Calculations on the (001) ReMn2B surface (Cmcm) with r²SCAN yield a surface energy of 2.42 J m⁻². With r²SCAN, we obtain for the (101) surface of AgNbO3 (C2/m) a surface energy of 0.61 J m⁻². With r²SCAN, we obtain for the (0001) surface of YCu2Zn (P63/mmc) a surface energy of 1.25 J m⁻². Calculations on the (10-17) surface of Na2Pt3Sb (R-3m) with r²SCAN yield a surface energy of 0.93 J m⁻². With r2SCAN+rVV10, we obtain for the (110) YS2 surface (P4/nmm) a surface energy of 0.70 J m⁻². Calculations on the (110) Ca6Sn2NH surface (Fm-3m) with r²SCAN yield a surface energy of 0.93 J m⁻². Calculations on the (221) Sc3GaO surface (Pm-3m) with PBEsol yield a surface energy of 1.60 J m⁻². With r2SCAN+rVV10, we obtain for the (11-6) PbSn2GeTe4 surface (Cm) (remark: perhaps lowered by a distortion) a surface energy of 0.44 J m⁻². With r2SCAN+rVV10, we obtain for the (111) surface of C15 Laves phase BaPd2 (Fd-3m) a surface energy of 1.07 J m⁻². Calculations on the (121) NdCrB4 surface (Pbam) with r²SCAN yield a surface energy of 2.53 J m⁻². With PBEsol, we obtain for the (0001) Y3Al5Si surface (P-62m) a surface energy of 1.44 J m⁻². With r²SCAN, we obtain for the (001) Zr8Tc surface (C2/m) a surface energy of 1.62 J m⁻².